1. (100)-oriented KRbS surface in #62, 12.2 Å thick: PET-MAD-S 1.6 (machine-learned potential) surface energy per unit area 0.29 J/m2
2. (100)-oriented W2TaZrC4 surface in #11, 11.9 Å thick: DFT-PBEsol surface energy per unit area 3.39 J/m2
3. (10-10)-oriented Co5Fe surface in #189, 14.8 Å thick: MACE-MPA-0 (machine-learned potential) surface energy per unit area 2.57 J/m2
4. (001)-oriented Li2O surface in #136, 12.2 Å thick: MACE-MPA-0 (machine-learned potential) surface energy per unit area 1.22 J/m2
5. (10-10)-oriented FeB2 surface in #194, 9.6 Å thick: DFT-PBEsol surface energy per unit area 2.66 J/m2
6. (100)-oriented ordered InP0.5As0.5 surface in #31, 6.3 Å thick: DFT (r2SCAN) surface energy per unit area 0.70 J/m2
7. WIrO4 in Cmmm, (010) surface, 6.7 Å film: PET-OMat-S (machine-learned potential) surface energy per unit area 1.22 J/m2
8. (010)-oriented Al5GaCo6 surface in #65, 12.0 Å thick: hybrid DFT (HSE06) (remark: doubtful: it includes the strain energy of another functional's geometry) surface energy per unit area 2.50 J/m2
9. (110)-oriented Zn4Ag surface in #87, 4.3 Å thick: SCAN+rVV10 (remark: doubtful: it includes the strain energy of another functional's geometry) surface energy per unit area 1.25 J/m2
10. (010)-oriented PtLa2Si2 surface in #12, 6.4 Å thick: SevenNet-0 (machine-learned potential) surface energy per unit area 0.98 J/m2
11. (001)-oriented Pt4BaB4 surface in #87, 5.3 Å thick: DFT-PBEsol surface energy per unit area 1.54 J/m2
12. (0001)-oriented Co2Y3 surface in #164, 11.6 Å thick: hybrid DFT (HSE06) (remark: doubtful: it includes the strain energy of another functional's geometry) surface energy per unit area 0.73 J/m2
13. (11-20)-oriented TaScN2 surface in #194, 4.6 Å thick: DFT-PBEsol surface energy per unit area 3.13 J/m2
14. (100)-oriented stannite InZn2CuS4 surface in #121, 5.4 Å thick: MACE-MPA-0 (machine-learned potential) surface energy per unit area 1.01 J/m2
15. Mg2Sc3Ni2 in Cmmm, (110) surface, 3.6 Å film: DFT-PBEsol surface energy per unit area 1.42 J/m2
16. SrRh2Sn2 in I4/mmm, (101) surface, 12.3 Å film: PET-OMat-S (machine-learned potential) surface energy per unit area 0.96 J/m2
17. (010)-oriented Ba3SiI2 surface in #70, 10.4 Å thick: hybrid DFT (HSE06) surface energy per unit area 0.26 J/m2
18. (11-20)-oriented TiCdTeO6 surface in #149, 10.3 Å thick: HSEsol (remark: doubtful: it includes the strain energy of another functional's geometry) surface energy per unit area 1.25 J/m2
19. (10-10)-oriented InTi5 surface in #189, 8.7 Å thick: DFT-PBEsol surface energy per unit area 2.27 J/m2
20. (001)-oriented PtSrGe surface in #198, 6.6 Å thick: HISS (remark: doubtful: it includes the strain energy of another functional's geometry) surface energy per unit area 1.05 J/m2
21. (311)-oriented L12 Pt3Mn surface, 3.5 Å thick: DFT-PBEsol surface energy per unit area 2.34 J/m2
22. (100)-oriented ScAsS surface in #129, 10.9 Å thick: SCAN+rVV10 (remark: doubtful: it includes the strain energy of another functional's geometry) surface energy per unit area 0.96 J/m2
23. Y2SbTe in P4/mmm, (110) surface, 15.3 Å film: hybrid DFT (HSE06) (remark: doubtful: it includes the strain energy of another functional's geometry) surface energy per unit area 0.49 J/m2
24. (100)-oriented SnNi2LaP surface in #129, 4.3 Å thick: SevenNet-0 (machine-learned potential) surface energy per unit area 0.83 J/m2